Simulation summary

We ran r2SCAN on r2SCAN+rVV10 geometries on a surface Co atom (bonded to 9 Co, and to Cl of the adsorbate; 0.1 Å above the adsorbate-free surface's top heavy atom; one of 6 alike) beside the adsorbed product of the step SiH2Cl* → SiH2* + Cl* (earlier: SiH2Cl2 dissociates at its bond to Cl) on clean Co(0001) (adsorbed at a surface density of 1.19 × 10¹⁴ per cm²) (remark: the product may have lower forms) and found that its Bader charge of Co (ground state) is 0.14 e, its Bader charge of Co (with the core hole, counting its charge) is 0.01 e, its local spin moment of Co (ground state) is 1.87 μB and its local spin moment of Co (with the core hole) is 0.53 μB.